r2SCAN+D4 gives C5H2NBrCl4 (P1) a calculated band gap of 3.3 eV.

HSE06 predicts that TlBiPo2 (R-3m) has a calculated band gap of 0.1 eV.

GW (G₀W₀@r2SCAN) gives K2NaAlH5 (Amm2) a calculated band gap of 1.8 eV.

DD-r2SCANH with spin-orbit coupling gives arsenic(III) oxide (Cc) a calculated band gap of 6.3 eV. Measurements on As2O3 (phase not stated) find a band gap of 4.0 eV.

HSE06 gives lutetium magnesium vanadium oxide (LuMgV2O6) (P1) a calculated band gap of 2.0 eV.

HSE06 gives BaS·2H2O (P4mm) a calculated band gap of 4.8 eV.

r2SCAN+D4 predicts that Hg7O6Cl2 (P-1) has a calculated band gap of 1.8 eV.

DD-r2SCANH gives aluminum metaphosphate (I-42d) a calculated band gap of 11.2 eV.

HSE06 gives CsSr2Nb3O10 (P4/mmm) a calculated band gap of 2.9 eV.

HSE06 gives sodium copper sulfide (NaCuS) (P63/mmc) a calculated band gap of 1.5 eV.

r²SCAN gives magnesium cobalt nickel boride (MgCoNi2B2) (P6222) (spin-restricted) a calculated band gap of 0.0 eV.

HSE06 gives rhombohedral Al4C3 (R-3m) a calculated band gap of 2.1 eV. As measured, Al4C3 (R-3m) has a band gap of 3.0 eV (approximate value).

r2SCAN+U gives thallium vanadium chloride (TlVCl3) (P63/mmc) a calculated band gap of 2.8 eV.

PBEsol gives thallium barium mercury fluoride (Tl2BaHgF6) (R-3) a calculated band gap of 3.0 eV.

HSE06+D3 gives C3H3S2I (P-1) a calculated band gap of 2.2 eV.

r²SCAN gives divanadium hydride (P3221) a calculated band gap of 0.0 eV. In the lab, VH0.5 (alloy) shows a band gap of 0 eV (a metal, no gap).